Calculated properties

| Compound | System | Method | Computed VBM–CBM gap [eV] |
|---|---|---|---|
| indium monosulfide (InS) | free-standing 2D crystal, uniaxial strain of +0.75% in the sheet plane, transverse to the shortest primitive vector | HSE06@PBE | 2.75 |